DFT results

At the PET-OMat-S (machine-learned potential) level, the tetragonal Al2Zr3(1 0 0) surface [No. 136] (7.6 Å thin film) shows a surface energy σ of 1.77 J m-2.
At the r²SCAN level, Au_Ru (site 4 of 4) in orthorhombic NbRh2Ru4Ta [No. 25] (substituted fraction x = 1/16) shows a density of electronic states g(E) within roughly 0.4 eV on either side of the Fermi level of 0.837 states/eV per atom.
According to MS-PBEl, tetragonal Al10HfNi2Sc [No. 139] (remark: doubtful: it includes the strain energy of another functional's geometry) has an E_f of -0.44 eV/atom.
At the GGA-PBEsol level, orthorhombic Mg3MoN3 [No. 63] shows a volume per atom of 11.5 Å³ per atom.
According to r²SCAN, the tetragonal CSb2Sc2Y2(1 0 0) surface [No. 139] (8.9 Å thin film) has a WF of 3.38 eV.
According to WC, triclinic As2LaSb4Y5 [No. 1] has a density of electronic states g(E) within roughly 0.4 eV on either side of the Fermi level of 0.169 states/eV per atom.
At the r2SCAN+SOC level, the (001) surface of PtSbTe [P213] (6.5 Å film) shows a WF of 4.66 eV.
According to r2SCAN+rVV10, C substituting for N (site 2 of 8) in Zn3In2Ge3N8 [Pm] (1 in 16) has a substitutional energy of 2.22 eV.
According to rVV10, a two-dimensional structure of monoclinic InSbSe [No. 6] (2 layers thick) has a cleavage energy Ecl of 0.38 J m-2.
At the GGA-PBEsol level, the tetragonal AgIn8(1 0 0) surface [No. 139] (14.7 Å thin film) shows a surface energy σ of 0.51 J m-2.
At the DFT-LDA level, Mo substituting for La in fergusonite LaNbO4 [C2/c] (1 in 4) shows a M_tot per cell of 3.002 μB and a max. atomic spin moment ms of 2.286 μB.
At the HSE level, Tl_In in monoclinic I4InNaRb2 [No. 10] (substituted fraction x = 1/4) shows a computed largest energy gap near the Fermi level of 3.539 eV and a computed energy of the lowest unoccupied state relative to the highest occupied state of 3.539 eV.
At the HSE level, Ag substituting for Te (next to 3 As) in Ge2As2Te5 [P-3m1] (1 in 20) (remark: doubtful: it includes the strain energy of another functional's geometry) shows a substitutional energy of 1.15 eV.
According to r²SCAN, neutral H_i in cubic HfMoZnZr [No. 216] (simulation box of 32 atoms) has a maximum host-atom displacement of 0.244 angstrom.
At the HSE level, the (11-20) surface of La2GaTe [R-3m] (8.6 Å film) shows a density of electronic states g(E) within roughly 0.2 eV on either side of the Fermi level of 0.527 states/eV per atom.
According to GGA-PBEsol, neutral Nb_V in trigonal NbPV [No. 157] (27-site supercell, all Δμ = 0 relative to the elemental phases) has a ΔEf of 0.66 eV.
At the GAM level, Mn_Ge (site 1 of 2) in orthorhombic GeS2 [No. 43] (substituted fraction x = 1/12) (remark: doubtful: it includes the strain energy of another functional's geometry) shows a substitutional energy of 1.16 eV.
According to MS-PBEl, orthorhombic NbSi6Ti2 [No. 21] has a density of electronic states g(E) within roughly 0.4 eV on either side of the Fermi level of 0.314 states/eV per atom.
At the HSE level, tetragonal AlNTi [No. 119] (remark: doubtful: the average over energy may be far from the value at the Fermi level itself, and can even change the other way) shows a density of electronic states g(E) within roughly 0.4 eV on either side of the Fermi level of 0.397 states/eV per atom.
At the rev-vdW-DF2 level, a two-dimensional structure of monoclinic Hf3S4Se4Ti [No. 8] (1-layer) shows an ionisation energy of 5.82 eV.
According to GGA-PBEsol, Al substituting for Zn (site 1 of 2) in Au10Zn2Bi [P-1] (1 in 4) has a density of electronic states g(E) within roughly 0.4 eV on either side of the Fermi level of 0.332 states/eV per atom.
According to r²SCAN, monoclinic As5Ga6Sb [No. 6] has an a of 7.036 angstrom, a lattice parameter b of 4.067 angstrom and a lattice parameter c of 9.948 angstrom.
According to GGA-PBEsol, the tetragonal GaIr2SiY(1 0 0) surface [No. 129] (10.2 Å thin film) has a surface energy σ of 1.86 J m-2.
According to HSE, neutral Ge_Se in monoclinic GePtS2Se [No. 12] (30-site supercell, all Δμ = 0 relative to the elemental phases) (remark: doubtful: it includes the strain energy of another functional's geometry) has a ΔEf of 1.82 eV.
According to HSE, Ru substituting for Fe in Fe2PtNi [I4/mmm] (1 in 16) (remark: doubtful) has a M_tot per cell of 57.57 μB.
According to DFT-LDA, the tetragonal La2Sb(1 0 1) surface [No. 129] (12.3 Å thin film) (remark: doubtful: it includes the strain energy of another functional's geometry) has a surface energy σ of 1.06 J m-2.
According to PBEsol+DMFT, Ti5N [C2/c] has a highest long-lived on-site d-electron moment in the paramagnetic (PM) phase of 0.137 μB, a maximum instantaneous local moment of a d shell of 1.637 μB and a quasi-particle mass in units of the bare band mass of 1.230.
At the r²SCAN level, orthorhombic Mn4Ni5Pd [No. 47] (remark: doubtful: it relaxed to a cell whose proportions differ from the given one's by over 8%) shows a net magnetic moment μ of 1.98 μ_B/atom.
According to GGA-PBEsol, Cu_Pd (site 2 of 3) in orthorhombic As3Ba2BiPd4 [No. 21] (substituted fraction x = 1/12) has a substitutional energy of 0.59 eV.
At the r²SCAN level, Ge_Ga (next to 3 As and 1 Te) in orthorhombic As3Ga5Te3 [No. 25] (substituted fraction x = 1/15) shows a density of electronic states g(E) within roughly 0.4 eV on either side of the Fermi level of 0.122 states/eV per atom.
According to HSE, a (100)-oriented slab of PdTi (t ≈ 11 Å, outermost Pd atoms replaced with Pt) has a computed electronic band gap of 0.00 eV.
At the HSE level, vanadium substituting for zirconium in cubic F6MgZr (substituted fraction x = 1/4) (remark: doubtful) shows a computed largest energy gap near the Fermi level of 3.475 eV.